Simulation summary

Task: estimate the GGA-PBE result for tetragonal YC2 (I4/mmm) (+1% biaxial strain in the (100) plane).
Answer: calculated electronic band gap 0.0 eV
As measured, unstrained YC2 (CaC2 type (C11a), body-centred tetragonal, I4/mmm) has a band gap of 0 eV (a metal, no gap).